RPBE//rev-vdW-DF2 run on Ru2B3 [No. 194] (remark: not checked against measurements) finished: harmonic enthalpy of formation at 298 K = -0.342 eV/atom
rev-vdW-DF2 run on MoAl12 [Im-3] finished: harmonic enthalpy of formation at 298 K = -0.121 eV/atom
RPBE//rev-vdW-DF2 run on MoZn7 [No. 225] (remark: not checked against measurements) finished: harmonic enthalpy of formation at 298 K = -0.004 eV/atom
RPBE//rev-vdW-DF2 run on Ir4Si5 [P21/m] finished: harmonic enthalpy of formation at 298 K = -0.650 eV/atom
rev-vdW-DF2 run on Hf2Al3 [No. 43] finished: harmonic enthalpy of formation at 298 K = -0.423 eV/atom
optB88-vdW//rev-vdW-DF2 run on Ir3Si [No. 140] finished: harmonic enthalpy of formation at 298 K = -0.315 eV/atom
optB88-vdW//rev-vdW-DF2 run on MoO2I2 [No. 15] (remark: not checked against measurements; has imaginary modes; its phonons are doubtful) finished: harmonic enthalpy of formation at 298 K (from solid Mo and O2 gas at 1 bar and I2 gas at 1 bar) = -1.439 eV/atom
RPBE//rev-vdW-DF2 run on WB4 [P63/mmc] (remark: not checked against measurements) finished: harmonic enthalpy of formation at 298 K = -0.241 eV/atom
RPBE//rev-vdW-DF2 run on V6Si5 [Ibam] finished: harmonic enthalpy of formation at 298 K = -0.525 eV/atom
optB88-vdW//rev-vdW-DF2 run on Pd5B2 [No. 15] (remark: not checked against measurements; counts from a falsely ferromagnetic state of an element) finished: harmonic enthalpy of formation at 298 K = -0.234 eV/atom
RPBE//rev-vdW-DF2 run on γ-Cu5Zn8 (remark: not checked against measurements) finished: harmonic enthalpy of formation at 298 K = -0.100 eV/atom
optB88-vdW//rev-vdW-DF2 run on CoN [F-43m] (remark: not checked against measurements; has imaginary modes) finished: harmonic enthalpy of formation at 298 K (from solid Co and N2 gas at 1 bar) = -0.034 eV/atom
RPBE//rev-vdW-DF2 run on orthorhombic PtSi [No. 62] finished: harmonic enthalpy of formation at 298 K = -0.647 eV/atom
rev-vdW-DF2 run on D88 Zr5Si3 finished: harmonic enthalpy of formation at 298 K = -0.823 eV/atom
RPBE//rev-vdW-DF2 run on fluorite-type PtAl2 [Fm-3m] finished: harmonic enthalpy of formation at 298 K = -0.878 eV/atom
RPBE//rev-vdW-DF2 run on marcasite RuP2 (remark: not checked against measurements) finished: harmonic enthalpy of formation at 298 K (from solid Ru and black phosphorus) = -0.606 eV/atom